First-principles data

amorphous InGaZnO_x (In/Ga/Zn molar ratio 1/4/1), Ga atom (bonded to 4 O; 3.38 Å from the defect) at an O vacancy holding two H (charge 0; as two H on metals; the missing O was bonded to 1 In, 1 Ga and 1 Zn; nearest metals Zn at 2.1 Å, Ga at 2.2 Å, In at 2.6 Å, Ga at 2.8 Å and Zn at 3.1 Å) by r2SCAN (remark: such values missed their lab check; a learned potential made the glass) -> quadrupole coupling C_Q of ⁷¹Ga -15.7 MHz, field-gradient asymmetry η 0.52
amorphous Ga-Zn oxide (Ga:Zn = 1:1), Ga atom (bonded to 4 O; 3.53 Å from the defect) at an O vacancy holding one H (charge +1; as H on metal; the missing O was bonded to 2 Ga and 1 Zn; nearest metals Ga at 1.8 Å, Zn at 2.0 Å, Ga at 2.8 Å, Ga at 3.5 Å and Ga at 3.6 Å) by LAK on r2SCAN geometries (remark: such values missed their lab check; a learned potential made the glass; the sign means little, as η is near 1) -> quadrupole coupling C_Q of ⁷¹Ga -27.6 MHz